Cd2BiSbAs2O10 in No. 1 / DFT-HSE06 (remark: doubtful: it includes the strain energy of another functional's geometry) / mixing enthalpy with respect to P-1 CdBiAsO5 and P-1 CdSbAsO5: -2.115 meV per atom